Calculated properties

[DFT (r2SCAN)] Ni3AgCu2Sn2 (Pm): calculated VBM–CBM gap = 0.00 eV